Calculated properties

* germanium monoxide (GeO) in P212121, orthorhombic: r²SCAN Bader volume averaged over Ge sites 17.0 Å^3, Bader volume averaged over O sites 13.8 Å^3
* Rb2PdSb2 in Cmcm: r²SCAN+rVV10 Bader volume averaged over Rb sites 30.1 Å^3, Bader volume averaged over Pd sites 24.3 Å^3, Bader volume averaged over Sb sites 44.5 Å^3
* IrZn3 in I4/mmm, tetragonal: r²SCAN Bader volume averaged over Ir sites 19.8 Å^3, Bader volume averaged over Zn sites 11.5 Å^3
* orange mercuric iodide in I41/amd, tetragonal: r²SCAN+rVV10 Bader volume averaged over Hg sites 28.0 Å^3, Bader volume averaged over I sites 46.3 Å^3
* ZrFeRh4Zn2 in P4/mmm, tetragonal: r²SCAN Bader volume averaged over Zr sites 11.9 Å^3, Bader volume averaged over Fe sites 10.5 Å^3, Bader volume averaged over Rh sites 17.3 Å^3, Bader volume averaged over Zn sites 11.3 Å^3
* Zn2SnSiN4 in I-4, tetragonal: r²SCAN Bader volume averaged over Zn sites 10.7 Å^3, Bader volume averaged over Sn sites 13.1 Å^3, Bader volume averaged over Si sites 3.3 Å^3, Bader volume averaged over N sites 14.1 Å^3
* W2MoAl in P42/mmc, tetragonal: r²SCAN Bader volume averaged over W sites 18.9 Å^3, Bader volume averaged over Mo sites 16.6 Å^3, Bader volume averaged over Al sites 6.9 Å^3
* MgTi3N4 in Cmmm, orthorhombic: r²SCAN Bader volume averaged over Mg sites 4.3 Å^3, Bader volume averaged over Ti sites 7.6 Å^3, Bader volume averaged over N sites 12.3 Å^3